The reaction [C2H3O2]* + Ru(EtCp)2 → EtCp* + [C2H3O2]Ru(EtCp)* (Ru(EtCp)2 = bis(ethylcyclopentadienyl)ruthenium) at a full inhibitor layer of acetic acid (bound by AcOH + OH* → C2H3O2* + H2O; 6.7 per nm²), less one molecule per cell, on a-HfO₂ with a surface OH coverage of 6.7 per nm² (in-plane cell area 1.19 nm², pressure of the gas 10 Pa) was studied in transition-state theory on ωB97M-V//r²SCAN+rVV10 (remark: not checked against measurements; from a constrained structure, not a true saddle; one patch of a glass that a learned potential made; with estimated vibrations), where its log10 k_fwd (k_fwd in s⁻¹, adsorbed reactant) at 250 °C equals -32.8.
The reaction MoO2Cl2 → MoO2Cl* + Cl* at a full inhibitor layer of butanal (bound by butanal → C4H7O* + ½ H2; 4.0 per nm²) on bare W(110) (1.48 nm² cell, gas at 10 Pa) was studied in transition-state theory on optB88-vdW//r²SCAN+rVV10 (remark: not checked against measurements; with estimated vibrations), where its log10 k_fwd (k_fwd in s⁻¹, adsorbed reactant) at 400 °C equals 5.3.